Computed values

layered perovskite Sr4Ti3O10 (Ruddlesden-Popper) with 2 La and 2 Na in place of Sr for every 2 formula units (lowest arrangement found, stress-free, space group Pc) was studied in r²SCAN+rVV10 (remark: not checked against measurements; the Ruddlesden-Popper cell can't hold tilts that may lower it; its symmetry isn't settled), where its mean bond length of Sr equals 2.678 Å, its shortest bond of Sr equals 2.389 Å, its effective coordination number of Sr equals 9.6, its largest displacement of Sr from its ideal site equals 0.11 Å, its mean bond length of Na equals 2.638 Å and its shortest bond of Na equals 2.407 Å.